DFT results

compound; symmetry; system; theory; ρ [g cm⁻³]; cohesive energy Ec [eV per atom]
YZr2NbO8; Fmm2; -; r2SCAN; 5.76; 7.29
KAl2TaO6; Pna21; no spin; r2SCAN; 4.79; 6.35